DFT results

the reaction CH3* → CH2* + H* on Ru(0001) by harmonic transition-state theory on r2SCAN+rVV10//rev-vdW-DF2 (remark: the same calculation in rev-vdW-DF2 missed its lab check on barriers) -> decadic logarithm of the forward rate coefficient in s⁻¹ at 200 °C 9.4, decadic logarithm of the forward rate coefficient in s⁻¹ at 300 °C 10.0, decadic logarithm of the forward rate coefficient in s⁻¹ at 400 °C 10.5, log10(k_rev/s⁻¹) at 300 °C, per site at unit coverages 7.0
reaction Zn(C2H5)(acac)* → Zn(acac)* + C2H5* on Mo(110), acac: acetylacetonate by harmonic transition-state theory on RPBE//rev-vdW-DF2 (remark: a reactant or product has no intact minimum) -> decadic logarithm of the forward rate coefficient in s⁻¹ at 200 °C 2.9, decadic logarithm of the forward rate coefficient in s⁻¹ at 300 °C 4.3, decadic logarithm of the forward rate coefficient in s⁻¹ at 400 °C 5.3, log₁₀ of the surface reaction probability per collision from the gas phase at 300 °C -4.9